Simulation summary

When trigonal In₃GaAl₂N₆ (indium gallium aluminum nitride) [P3m1, #156] is calculated with MACE-MPA-0+D3(BJ) (machine-learned potential), the E_form is -0.5 eV atom⁻¹.